Calculated properties

compound; space group; system; theory; remark; result
monoclinic ZrO2; P21/c; Ca on Zr's site next to Si on Zr's site, charge -1, spin 1/2, about C1 symmetry, nucleus: Zr with 7 O at 2.03 to 2.24 Å, 2.22 Å from the atom with the most spin; HSE06; this charge is never the stable one; "⁹¹Zr quadrupole coupling constant CQ 28.1 MHz; quadrupolar asymmetry parameter ηQ 0.73; integrated spin magnetization in the atom's Voronoi volume -0.007 electrons; site-projected net spin of s character (PAW sphere) -0.001 electrons; net p-electron spin within the atom's projector augmented-wave sphere -0.001 electrons; atomic d spin population ρd (PAW sphere) -0.005 electrons"
HfZrO4; Pc; tungsten–hydrogen complex (W_{Hf}–H_{i}), polar orthorhombic phase, Hf and Zr in alternate (001) planes, charge -1, spin 1, about C1 symmetry, nucleus: Zr with 7 O at 2.04 to 2.26 Å, 3.41 Å from the atom with the most spin; PBEsol on HSE06 geometries; not checked against measurements; ⁹¹Zr quadrupole coupling constant CQ 22.5 MHz